Calculated properties

At the GGA-PBE level, the Cu (111) surface (Fm3̄m, No. 225) (10.3 Å thick layer) shows a workfunction of 4.44 eV. Experimentally, it has a work function of 4.94 eV (single crystal, (111) face, clean surface). At the LDA level, a (110) film of YCu (about 7 Å thick, with Sc for the outermost Y) shows a workfunction of 3.67 eV. According to r²SCAN, the B₂FeTi (100) surface (Pmn2₁, No. 31) (7.5 Å thick layer) (remark: not the ground state; doubtful) has a workfunction of 4.19 eV. According to GGA-PBE, selenium-site bromine in a sheet of SSeTi (14.3% Br-doped) (remark: doubtful) has a workfunction of 5.31 eV. According to r²SCAN, the (0001) surface of Pb3Sn (P63/mmc) (5.6 Å film) has a workfunction of 4.03 eV. According to GGA-PBEsol, the (11-20) surface of GaVC2 (P3m1) (5.1 Å film) has a workfunction of 4.38 eV. At the WC level, the (0001) surface of corundum-type Ti2O3 (R-3c) (4.6 Å film) shows a workfunction of 3.15 eV. In experiments on Ti2O3 (R-3c), the work function is 3.9 eV (single crystal, (10-12) face, UHV cleaved). At the GGA-PBE level, the NiPtRu₂ (010) surface (Cm, No. 8) (4.0 Å thick layer) shows a workfunction of 4.44 eV. According to PBE+D3(BJ), a sheet of TiS2 (P-3m1) (5 layers) has a workfunction of 5.83 eV. According to GGA-PBEsol, the (100) surface of LaPt2GeSi (P4/nmm) (6.5 Å film) has a workfunction of 4.05 eV. At the GGA-PBEsol level, the NiO₂Sr (001) surface (Cmcm, No. 63) (3.7 Å thick layer) shows a workfunction of 3.31 eV. According to r²SCAN, the PdPtSi₂Ti₂ (100) surface (Pmn2₁, No. 31) (7.6 Å thick layer) has a workfunction of 4.56 eV. According to GGA-PBE, the LiO₃Os (112̄0) surface (R3̄c, No. 167) (7.6 Å thick layer) has a workfunction of 5.26 eV. At the r2SCAN+rVV10 level, the AsFeLi (100) surface (P4/nmm, No. 129) (9.3 Å thick layer) (remark: doubtful) shows a workfunction of 4.19 eV. According to GGA-PBE, the FeNi (112̄0) surface (P6̄m2, No. 187) (7.6 Å thick layer) has a workfunction of 4.20 eV. According to GGA-PBE, the InSn (110) surface (P4/mmm, No. 123) (11.7 Å thick layer) has a workfunction of 4.00 eV. At the optB88-vdW level, a sheet of Ni2SeTe (R3m) (3 layers) (remark: doubtful) shows a workfunction of 4.97 eV. At the LAK level, the Ag₂O₂Pd (100) surface (Immm, No. 71) (10.7 Å thick layer) shows a workfunction of 4.90 eV. At the GGA-PBE level, the AsNb₂P (010) surface (Imm2, No. 44) (6.8 Å thick layer) shows a workfunction of 4.59 eV. At the vdW-DF2 level, a thin (100)-oriented layer of SiTi (around 10 Å in thickness) shows a workfunction of 2.92 eV. According to r²SCAN, the Ge₂Rh₂Y (100) surface (I4/mmm, No. 139) (6.1 Å thick layer) has a workfunction of 4.20 eV. At the GGA-PBEsol level, the AsCo₂Sb (010) surface (Cm, No. 8) (16.4 Å thick layer) shows a workfunction of 4.94 eV. According to PBE+D3(BJ), sulfur-site phosphorus (next to 3 Sb) in a sheet of Bi₂S₃Sb₂Te₃ (1 in every 6 substituted) (remark: doubtful) has a workfunction of 5.31 eV. According to revTPSS, Br substituting for S in a sheet of HfTiS2Se2 (under -1.6% of biaxial strain in its plane, 25% Br) (remark: doubtful) has a workfunction of 5.11 eV. According to WC, antimony-site lead (site 2 of 2) in a sheet of BiBr₄O₄Sb₃ (1 in every 6 substituted) (remark: doubtful) has a workfunction of 6.61 eV. According to HSE03, the GeMgN₂ (101̄0) surface (R3̄m, No. 166) (4.3 Å thick layer) has a workfunction of 5.04 eV. At the GGA-PBE level, the C49-Si₂Ti (001) surface (10.7 Å thick layer) shows a workfunction of 4.41 eV. In experiments on Si2Ti (Fddd), the work function is 3.95 eV. At the LDA level, the B1 CHf (001) surface (20.9 Å thick layer) shows a workfunction of 4.46 eV. In the lab, CHf (Fm-3m) shows a work function of 4 eV. At the GGA-PBEsol level, the AlBaHSi (112̄0) surface (P3m1, No. 156) (6.5 Å thick layer) shows a workfunction of 3.76 eV. At the LDA level, the Al₉NbTa₂ (100) surface (C2/m, No. 12) (6.8 Å thick layer) shows a workfunction of 4.62 eV. At the LDA level, a neutral Sb vacancy (site 1 of 2) in a sheet of GeSb2Te4 (28-atom cell) (remark: doubtful) shows a workfunction of 5.23 eV. According to LAK, the ε-FeSi (001) surface (P2₁3, No. 198) (8.8 Å thick layer) (remark: doubtful) has a workfunction of 4.58 eV.